DFT results

amorphous InGaZnO4 with 6.9 OH per nm², W atom (in F4W; bonded to 4 F, and to 2 O of the surface) of the adsorbed product of the step O-H* + O-WF5* → (O)2WF4* + HF (earlier: WF6 binds at O-H and loses F as HF), coverage 0.86 per nm² by PBEsol ΔSCF on r2SCAN+rVV10 geometries (remark: not checked against measurements; one small patch, and a learned potential made the glass; the surface is metastable, as it has a lower form; the product may have lower forms; less sure, as electrons probably drifted into a level that the hole pulls down; less sure for a transition metal in a compound) -> core-level W 4f7/2 binding-energy shift (relative to W bonded to 6 F in gaseous WF6) -4.15 eV